Computed values

RPA@r²SCAN gives Zr5Ta [P-62m] a formation energy per atom of 0.1 eV/atom. hybrid DFT (HSE06) predicts that HfAl12 [Fm-3m] (remark: doubtful: it includes the strain energy of another functional's geometry) has a formation energy per atom of 0.6 eV/atom. PET-OMat-S (machine-learned potential) predicts that CeCoAs2 [P4/nmm] has a formation energy per atom of -0.8 eV/atom. PET-OMat-S (machine-learned potential) predicts that Fe9Al2In [P-3m1] has a formation energy per atom of -0.1 eV/atom. DFT (r2SCAN) predicts that ordered Hf0.25Zr0.75CoPtIn [P-43m] has a formation energy per atom of -0.7 eV/atom. OFR2 predicts that Mo4Au [Fmmm] (remark: doubtful: it includes the strain energy of another functional's geometry) has a formation energy per atom of 0.1 eV/atom. DFT (r2SCAN) predicts that CeRhNiSnSb [P4/nmm] (remark: doubtful: the cell isn't fully relaxed) has a formation energy per atom of -0.8 eV/atom. DFT-PBEsol predicts that Fe2Pt2PdMn2Ni [C2/m] has a formation energy per atom of -0.1 eV/atom. rVV10 gives C2H7N3S2 [P-1] a formation energy per atom of 0.0 eV/atom. HSE06+D3(BJ) predicts that C8H6N2O2Te4 [P-1] has a formation energy per atom of 0.1 eV/atom. r²SCAN+rVV10 gives CdTiN2 [P3m1] (remark: doubtful: it includes the strain energy of another functional's geometry) a formation energy per atom of -0.8 eV/atom. DFT-PBEsol predicts that SnSb2O6 [C2/c] has a formation energy per atom of -1.4 eV/atom.